[optB88-vdW//r2SCAN+rVV10] clean ruthenium (0001) surface, reaction [C2H2N3]H* + HfCl4 → [C2H2N3]HfCl3* + HCl at a full inhibitor layer of 1,2,4-triazole (bound by triazole → C2H3N3*; 3.8 per nm²), lateral cell area: 1.57 nm² (remark: not checked against measurements; from a constrained structure, not a true saddle; the true top may be higher): E_TS − E(separated reactants) = -0.69 eV, activation barrier from the adsorbed state = 1.65 eV